tetragonal La2CoO4 in I4/mmm, +2% uniaxial strain along [100] / PET-OMat-S (machine-learned potential) / energy relative to the unstrained structure 2.393 meV/atom / σ_uniaxial (tensile > 0) 2.781 GPa
trigonal CuInO₂ (copper indium oxide) in P3m1, No. 156, +2% uniaxial strain parallel to [0001] / PET-OMAD-S (machine-learned potential) / energy relative to the unstrained structure 1.402 meV/atom / σ_uniaxial (tensile > 0) 1.628 GPa
tetragonal GaIn₃Te₄ in I422, No. 97, -2.4% strain along the [001] axis, no transverse cell relaxation / PBEsol / energy relative to the unstrained structure 3.915 meV/atom / σ_uniaxial (tensile > 0) -1.782 GPa
tetragonal TaO₂F (tantalum dioxide fluoride) in P4/mmm, No. 123, -1.2% uniaxial strain parallel to [001] / PET-MAD-S 1.6 (machine-learned potential) / energy relative to the unstrained structure 2.393 meV/atom / σ_uniaxial (tensile > 0) -4.284 GPa
trigonal GaIn₃SSe₃ in P3m1, No. 156, ε_biax = +1.6% in the (0001) plane / LDA / energy relative to the unstrained structure 3.806 meV/atom / mean in-plane stress σ∥ (positive = tensile) 1.349 GPa
CdGa2O4 in R3m, +4.5% shear strain between [1-100] and [0001] / PBEsol / energy relative to the unstrained structure 0.443 meV/atom / τ_shear 0.540 GPa
wurtzite CuCl in P63mc, +2% uniaxial strain along [1-100] / PW91 / energy relative to the unstrained structure 0.674 meV/atom / σ_uniaxial (tensile > 0) 0.611 GPa
tetragonal CoFe₇Ni₅Pd in P4mm, No. 99, ε_biax = -1.5% in the (001) plane / MACE-MPA-0 (machine-learned potential) / energy relative to the unstrained structure 3.750 meV/atom / mean in-plane stress σ∥ (positive = tensile) -3.584 GPa
Li2TiF6 in P42/mnm, -1.5% biaxial strain in the (001) plane / PBEsol / energy relative to the unstrained structure 1.870 meV/atom / mean in-plane stress σ∥ (positive = tensile) -1.888 GPa
rock-salt titanium(III) nitride, +3% strain along the [001] axis, no transverse cell relaxation / PET-OMAD-S (machine-learned potential) / energy relative to the unstrained structure 13.87 meV/atom / σ_uniaxial (tensile > 0) 14.91 GPa
tetragonal CdMoO₆Te in P4̄2₁m, No. 113, ε_biax = -1.2% in the (001) plane / PBE+D3(BJ) / energy relative to the unstrained structure 2.515 meV/atom / mean in-plane stress σ∥ (positive = tensile) -2.156 GPa
rhombohedral CdSe₂Zn in R3m, No. 160, ε_biax = +4.5% in the (0001) plane / PW91 / energy relative to the unstrained structure 27.95 meV/atom / mean in-plane stress σ∥ (positive = tensile) 3.530 GPa
Li4Ti2SiGeO10 in P-4m2, +3.6% biaxial strain in the (001) plane / PET-MAD-S 1.6 (machine-learned potential) / energy relative to the unstrained structure 15.07 meV/atom / mean in-plane stress σ∥ (positive = tensile) 6.247 GPa
Li3TlTe3 in Pm-3m, -0.5% biaxial strain in the (111) plane / MACE-MPA-0 (machine-learned potential) / energy relative to the unstrained structure 0.172 meV/atom / mean in-plane stress σ∥ (positive = tensile) -0.173 GPa
rhombohedral GaInO₃ in R3̄, No. 148, ε_biax = +1.2% in the (0001) plane / PET-OMAD-S+D3(BJ) (machine-learned potential) / energy relative to the unstrained structure 3.811 meV/atom / mean in-plane stress σ∥ (positive = tensile) 4.460 GPa
BeZnSe2 in P3m1, +3% shear strain between [0001] and [11-20] / PBE / energy relative to the unstrained structure 1.733 meV/atom / τ_shear 0.907 GPa